{"compound": "LiCd2P2", "space_group": "I4/mmm", "method": "r2SCAN+rVV10", "density of states within about 0.2 eV of the Fermi level [states/eV per atom]": 0.367}
{"compound": "α-dilithium oxide", "method": "PET-MAD-S 1.6+D3(BJ) (machine-learned potential)", "mean lattice thermal conductivity at 300 K [W/(m K)]": 33.57, "mean lattice thermal conductivity at 300 K with a single isotope of each element [W/(m K)]": 35.67}